First-principles data

Within HSE06, the FeZr2Sc(001) surface [Pnma, orthorhombic] (8.5 Å film) (remark: doubtful: it includes the strain energy of another functional's geometry) is found to have a surface energy σ of 1.66 J/m2.
Within MACE-MPA-0 (machine-learned potential), AgCa2 [I4/mmm, tetragonal] is found to have an elastic stiffness constant C44 of 16.02 GPa, a Hill-averaged Poisson ratio of 0.249, a polycrystalline longitudinal sound velocity of 3.616 km/s, a transverse wave speed cT in a polycrystalline solid of 2.091 km/s and a θD from elastic constants of 219.1 K.
Within HSE06, a (0001) film of Sc3YMg3 (about 13 Å thick (on the ordered crystal's own axes)) is found to have a calculated Eg of 0.00 eV.
Within r2SCAN, Mg incorporated on the Ag sublattice (Mg_Ag) in Al2Ag3Sr [P6/mmm, hexagonal] (1 in 18) is found to have an energy of substitution of 0.16 eV.
Within r2SCAN, GaIr2Ti [I4/mmm, tetragonal] is found to have a unit-cell parameter a of 4.078 Å, a length of lattice vector c of 6.883 Å, a density of 14.57 g cm⁻³, an avg. NN distance rNN of 2.668 Å and an average nearest-neighbor distance around Ti (CN = 12) of 2.740 Å.
Within mBEEF, gamma-H4NBr is found to have a me* of 0.37 m_0.
the Ru3Cu2O8(100) surface [C2/m, monoclinic] (4.7 Å film) was studied in r2SCAN (remark: doubtful: the cells may be in different spin or electronic states, so their differences needn't come from the stated change), where its net magnetization equals 0.04 μB/atom.
Al incorporated on the Si sublattice (Al_Si) in Mn2WSi [P4/mmm, tetragonal] (1 in 8) was studied in SCAN+rVV10, where its maximum local spin moment equals 0.093 Bohr magnetons.
Ga2AsSb [I-42d] was studied in HSE06, where its mean atomic volume equals 25.7 Å³/atom.
ZnSn3Cd2O6 [Cm, monoclinic] was studied in LDA, where its calculated largest eigenvalue gap in the neighborhood of the Fermi level equals 0.625 eV and its calculated E_LUMO − E_HOMO equals 0.000 eV.
Within r2SCAN+SOC, the CoZrSi(001) surface [Pnma, orthorhombic] (17.6 Å film) (remark: doubtful: it includes the strain energy of another functional's geometry) is found to have a surface energy σ of 2.68 J/m2.
Within optB88-vdW, WMo2ReS8 [Cm] is found to have a calculated Eg of 0.00 eV.